ZnCd2MgO4 (#160) by LDA (remark: doubtful: it includes the strain energy of another functional's geometry) => enthalpy of formation -1.6 eV atom⁻¹
TiAgB (Cmcm) by HSE => enthalpy of formation -0.5 eV atom⁻¹
MgBaO2 (#152) by r²SCAN => enthalpy of formation -2.8 eV atom⁻¹
InPd3Mg4 (#123) by GGA-PBEsol => enthalpy of formation -0.6 eV atom⁻¹
NbHfGe2 (#44) by LDA => enthalpy of formation -0.3 eV atom⁻¹
Sc2GeC (#160) by LDA => enthalpy of formation -0.7 eV atom⁻¹
La2AsTe (#123) by WC => enthalpy of formation -1.6 eV atom⁻¹
InRu2LuY2 (#139) by GGA-PBEsol => enthalpy of formation -0.4 eV atom⁻¹
In4P3Sb (#25) by HSE => enthalpy of formation -0.3 eV atom⁻¹
MgSn4SeTe4 (I4mm) by AM05 => enthalpy of formation -0.4 eV atom⁻¹
Ga2CuSc (#166) by PET-MAD-S 1.6 (machine-learned potential) => enthalpy of formation -0.5 eV atom⁻¹
Ga3AuSc2 (#156) by LDA => enthalpy of formation -0.8 eV atom⁻¹
BiSn2Zn2P2As (#5) by HSE (remark: doubtful: it includes the strain energy of another functional's geometry) => enthalpy of formation -0.1 eV atom⁻¹
GaMg7 (#187) by BEEF-vdW => enthalpy of formation 0.0 eV atom⁻¹
In3Ru2Sc3 (#189) by GGA-PBEsol => enthalpy of formation -0.4 eV atom⁻¹
HfZr2Ag (P4/mmm) by r²SCAN+D3(BJ) => enthalpy of formation -0.1 eV atom⁻¹